DFT results

Within DFT (r2SCAN), vanadium incorporated on the hafnium sublattice in Li$_6$Hf$_2$O$_7$ (lithium hafnium oxide) (No. 15) (1 in 4) is found to have a calculated widest gap near the Fermi level of 1.352 eV and a calculated gap between filled and empty levels of 0.826 eV. A neutral phosphorus vacancy (V$_{\mathrm{P}}$) (4-fold site) in KCd$_4$P$_3$ (potassium cadmium phosphide) (No. 166) (under -3% of biaxial strain in the (0001) plane, 32-atom cell) was studied in r2SCAN+D3(BJ), where its calculated widest gap near the Fermi level equals 0.283 eV and its calculated gap between filled and empty levels equals 0.000 eV.